Calculated properties

HI adsorbed on an aluminum-terminated Al₃Ta(110) slab precovered with 6.5 iodine atoms per nm², 1.4 nm² cell; rev-vdW-DF2 (remark: this method missed its lab check on clean surfaces; an adsorbed state may be short-lived; the layer has a lower arrangement that the search missed); adsorption energy penalty vs. the clean surface (positive = weaker binding): 0.05 eV
H₂O adsorbed on Ru(101̄5) precovered with 1.2 dmpd per nm², 1.69 nm² cell, dmpd: 2,4-dimethylpentadienyl; RPBE//rev-vdW-DF2 (remark: the same calculation in rev-vdW-DF2 missed its lab check on clean surfaces; the clean surface's cell may differ in width); adsorption energy penalty vs. the clean surface (positive = weaker binding): 0.01 eV
atomic hydrogen adsorbed on rhodium (211) with hydrogen preadsorbed at 11.2 atoms/nm², 1.78 nm² cell; rev-vdW-DF2 (remark: this method missed its lab check on clean surfaces; the clean surface's cell may differ in width); adsorption energy penalty vs. the clean surface (positive = weaker binding): 0.12 eV
AlH(CH₃)₂ adsorbed on an aluminum-terminated Al₃Ti(110) slab precovered with 10.0 chlorine atoms per nm², 1.4 nm² cell; r²SCAN+rVV10//rev-vdW-DF2 (remark: the same calculation in rev-vdW-DF2 missed its lab check on clean surfaces; the surface itself rearranges; an adsorbed state may be short-lived; the layer has a lower arrangement that the search missed; may include a further rebuilding of the surface; it binds differently on the clean surface); adsorption energy penalty vs. the clean surface (positive = weaker binding): 0.28 eV
Si2Cl6 adsorbed on Si-terminated Mo3Si(110) precovered with 3.0 CO per nm², 1.35 nm² cell; rev-vdW-DF2 (remark: this method missed its lab check on clean surfaces; it binds differently on the clean surface); adsorption energy penalty vs. the clean surface (positive = weaker binding): -0.01 eV
Cu(acac)2 adsorbed on Al-terminated θ-CuAl2(001) precovered with 2.7 CH3CH(CH2)CH3 per nm², 1.83 nm² cell, acac: acetylacetonate; rev-vdW-DF2 (remark: this method missed its lab check on clean surfaces; the surface itself rearranges; the layer rearranges into a higher form than its reference, and a lower one may exist; it may split as it lands; the search may have missed a lower arrangement of the layer; the clean surface was searched harder than the layer); adsorption energy penalty vs. the clean surface (positive = weaker binding): 0.22 eV
SiH2Cl2 adsorbed on Si-terminated IrSi(011) (axes b < a < c) precovered with 10.2 F per nm², 1.57 nm² cell; optB88-vdW//rev-vdW-DF2 (remark: the same calculation in rev-vdW-DF2 missed its lab check on clean surfaces; the surface itself rearranges; the layer rearranges into a lower form than its reference; an adsorbed state may be short-lived; it may split as it lands; the layer has a lower arrangement that the search missed; the search may have missed a lower arrangement of the layer; may include a further rebuilding of the surface; it binds differently on the clean surface); adsorption energy penalty vs. the clean surface (positive = weaker binding): 0.30 eV
SiH₃SiHSiH₃* on Si-terminated C54-TiSi₂(111) with 10.3 preadsorbed CH₃* per nm², 1.36 nm² cell; RPBE//rev-vdW-DF2 (remark: the same calculation in rev-vdW-DF2 missed its lab check on clean surfaces; the surface itself rearranges; the layer has a lower arrangement that the search missed; may include a further rebuilding of the surface; it binds differently on the clean surface); adsorption energy penalty vs. the clean surface (positive = weaker binding): 1.56 eV